Computed values

| compound | space group | system | measured | functional | remark | result |
|---|---|---|---|---|---|---|
| GaSF | Pnnm | - | - | HISS | - | calculated smallest direct gap 5.241 eV; hole mass (harmonic mean over directions) 1.382 m_e |
| MoAl2(001) | Cmcm, orthorhombic | 7.3 Å thick | bulk MoAl2 (phase not stated): band gap = 0 eV (metallic, no gap) | HISS | - | calculated band gap 0.00 eV |
| Y3Zn2Ga4 | C2/m | Zr substituting for Y (site 2 of 2), 1 in 9 | - | DFT (r2SCAN) | - | lattice constant a 10.50 Å; lattice constant b 4.313 Å; lattice constant c 8.312 Å; mean distance from the doped site to its 12 nearest neighbours 3.011 Å; change in volume per atom -2.122 % |
| NbO-type WN | - | - | WN (δ, WC-type, P-6m2): formation enthalpy = -24.5 kJ/mol (298 K) | DFT (PBEsol) | - | formation energy -0.55 eV/atom |
| CaMnGe2O7 | C2, monoclinic | - | - | PBEsol+U | - | calculated widest gap near the Fermi level 1.073 eV; calculated gap between filled and empty levels 1.073 eV |
| ScHfN | P3m1 | (11-20) surface, 6.4 Å film | - | DFT (PBEsol) | - | density of states within about 0.2 eV of the Fermi level 0.905 states/eV per atom |
| TiMoMn4 | F-43m, cubic | substitutional Nb impurity at the Ti site, 1 of 4 replaced | - | OFR2 | - | substitution energy 0.34 eV |
| Sn2Ge5 | P-1 | - | - | DFT (r2SCAN) | - | lattice constant a 4.184 Å; lattice constant b 5.949 Å; lattice constant c 15.13 Å |
| MgHfBi | - | thin (100)-oriented layer, ~11 Å thick ({110} of the parent tetragonal lattice), outermost Mg replaced by Al | - | DFT (PBEsol) | - | density of states within about 0.2 eV of the Fermi level 0.486 states/eV per atom |
| HfSnS4 | P3m1, trigonal | substitutional La impurity at the Hf site (site 1 of 2), 1 of 6 replaced | - | r2SCAN+D3(BJ) | - | lattice constant a 3.663 Å; lattice constant c 23.69 Å; mean distance from the doped site to its 6 nearest neighbours 2.934 Å; change in volume per atom 0.456 % |
| BaAg4Zn4 | I4/m | - | - | DFT (PBEsol) | - | volume 20.6 Å³/atom |
| LaNiAu2(010) | Cmcm, orthorhombic | 14.6 Å thick | - | DFT (r2SCAN) | - | surface energy 1.09 J/m2 |
| YFe2Ga2C | P4/mmm, tetragonal | neutral C-on-Ga antisite, calculated in a cell of 24 atoms | - | DFT (r2SCAN) | doubtful: the cells may be in different spin or electronic states, so their differences needn't come from the stated change | density of states within about 0.4 eV of the Fermi level 0.455 states/eV per atom; net spin moment of the cell 13.88 μB |
| K2AcBiTe4 | P2/m, monoclinic | - | - | hybrid DFT (HSE06) | - | volume 39.5 Å³/atom |
| Mn2Fe3Ni2 | C2/m, monoclinic | - | - | SCAN+rVV10 | not the ground state | density of states within about 0.2 eV of the Fermi level 0.943 states/eV per atom; spin polarisation near the Fermi level -17.93 %; largest spin moment on one atom 2.916 μB |
| CoNiCuAl3 | P4mm, tetragonal | - | - | MACE-MPA-0 (machine-learned potential) | - | lowest optical phonon at the zone centre (negative if imaginary) 118.6 cm⁻¹ |
| chalcopyrite AgInS2 | - | substitutional vanadium impurity at the In site, 1 of 10 replaced | - | hybrid DFT (HSE06) | - | substitution energy -1.10 eV |
| V3MnGa2C2 | P3m1, trigonal | - | - | MS0 | - | density of states within about 0.4 eV of the Fermi level 0.459 states/eV per atom; spin polarisation near the Fermi level -22.26 %; largest spin moment on one atom 2.748 μB |
| Sc4RuCo | I422, tetragonal | - | - | DFT (PBEsol) | without LO-TO splitting | highest zone-center phonon frequency 256 cm-1 |
| Sr3Pd3Si | P-1 | neutral Si vacancy, 28-atom cell, from the pure elements | - | DFT (r2SCAN) | - | formation energy 1.97 eV |
| AgCu7 | Cmmm | neutral Ag-on-Cu antisite (site 3 of 3), 32-atom cell | - | TASK | - | density of states within about 0.4 eV of the Fermi level 0.256 states/eV per atom |
| HfPt4S4Se6 | C2/m, monoclinic | neutral S-site vacancy (next to 2 Hf and 1 Pt), calculated in a cell of 30 atoms | - | r2SCAN+D3(BJ) | - | mean outward shift of the defect site's first shell of neighbours -0.023 Å; largest shift of a host atom 0.319 Å |
| Fe4CoNi3B4 | Amm2, orthorhombic | neutral interstitial H, calculated in a cell of 36 atoms | - | hybrid DFT (HSE06) | - | density of states within about 0.4 eV of the Fermi level 0.264 states/eV per atom; spin polarisation near the Fermi level -27.18 %; net spin moment of the cell 36.64 μB; largest spin moment on one atom 2.831 μB |
| Pt8Pd(110) | I4/mmm, tetragonal | 17.6 Å thick | - | DFT (PBEsol) | - | density of states within about 0.2 eV of the Fermi level 1.827 states/eV per atom |